Computed values

| formula | system | functional | remark | electron collisional ionisation rate coefficient in a Maxwellian plasma with kT_e = 2 eV [m³/s] | electron collisional ionisation rate coefficient in a Maxwellian plasma with kT_e = 3 eV [m³/s] | electron collisional ionisation rate coefficient in a Maxwellian plasma with kT_e = 5 eV [m³/s] | electron collisional ionisation rate coefficient in a Maxwellian plasma with kT_e = 10 eV [m³/s] |
|---|---|---|---|---|---|---|---|
| gaseous Mg(O2CH) | name: (formato)magnesium | binary-encounter-Bethe (BEB) theory on Hartree-Fock orbitals with an ωB97M-V threshold | not checked against measurements | 9.1e-16 | 4e-15 | 1.6e-14 | 6e-14 |
| gaseous Ru(NMe2) | name: (dimethylamido)ruthenium | binary-encounter-Bethe (BEB) theory on Hartree-Fock orbitals with an ωB97M-V threshold | not checked against measurements; its ionization threshold is unsure; Hartree-Fock's electronic state may differ from DFT's | 1.1e-15 | 5.9e-15 | 2.8e-14 | 1.2e-13 |
| gaseous WF5(OSiMe3) | name: pentafluoro(trimethylsiloxo)tungsten | binary-encounter-Bethe (BEB) theory on Hartree-Fock orbitals with an ωB97M-V threshold | not checked against measurements; Hartree-Fock's electronic state may differ from DFT's | 1.3e-16 | 1.5e-15 | 1.4e-14 | 9.4e-14 |
| gaseous Co(SiH3) | name: (silyl)cobalt | binary-encounter-Bethe (BEB) theory on Hartree-Fock orbitals with an ωB97M-V threshold | not checked against measurements; Hartree-Fock's electronic state may differ from DFT's | 5.6e-16 | 3.4e-15 | 1.7e-14 | 7.2e-14 |
| gaseous SiF3(NEtMe) | name: (ethylmethylamino)trifluorosilane | binary-encounter-Bethe (BEB) theory on Hartree-Fock orbitals with an ωB97M-V threshold | not checked against measurements | 1.8e-16 | 1.5e-15 | 1.2e-14 | 7.4e-14 |
| gaseous TaCl4(NHMe) | name: tetrachloro(methylamido)tantalum | binary-encounter-Bethe (BEB) theory on Hartree-Fock orbitals with an ωB97M-V threshold | not checked against measurements; Hartree-Fock's electronic state may differ from DFT's | 2.9e-16 | 3e-15 | 2.3e-14 | 1.3e-13 |
| gaseous V(NH2)4 | name: tetraamidovanadium | binary-encounter-Bethe (BEB) theory on Hartree-Fock orbitals with an ωB97M-V threshold | not checked against measurements; its ionization threshold is unsure; Hartree-Fock's electronic state may differ from DFT's | 6.4e-16 | 3.9e-15 | 2.1e-14 | 1e-13 |
| gaseous Hf(OiPr)3 | name: triisopropoxohafnium | binary-encounter-Bethe (BEB) theory on Hartree-Fock orbitals with an ωB97M-V threshold | not checked against measurements; Hartree-Fock's electronic state may differ from DFT's | 1.5e-15 | 7.6e-15 | 4.1e-14 | 2.1e-13 |
| gaseous Ta(NtBu)H2 | name: (tert-butylimido)dihydridotantalum | binary-encounter-Bethe (BEB) theory on Hartree-Fock orbitals with an ωB97M-V threshold | not checked against measurements; Hartree-Fock's electronic state may differ from DFT's | 6.9e-16 | 4.6e-15 | 2.7e-14 | 1.3e-13 |
| gaseous SiF(NCO) | name: fluoro(isocyanato)silicon | binary-encounter-Bethe (BEB) theory on Hartree-Fock orbitals with an ωB97M-V threshold | not checked against measurements | 1.3e-16 | 1.1e-15 | 7.7e-15 | 4.4e-14 |
| gaseous In(NH2) | name: amidoindium | binary-encounter-Bethe (BEB) theory on Hartree-Fock orbitals with an ωB97M-V threshold | not checked against measurements | 4.9e-16 | 2.9e-15 | 1.4e-14 | 5.9e-14 |
| gaseous Fe(chd)(CO)2 | name: dicarbonyl(1,3-cyclohexadiene)iron | binary-encounter-Bethe (BEB) theory on Hartree-Fock orbitals with an ωB97M-V threshold | not checked against measurements; its ionization threshold is unsure; Hartree-Fock's electronic state may differ from DFT's; a ground state's spin is unsure | 8.5e-16 | 5e-15 | 2.7e-14 | 1.4e-13 |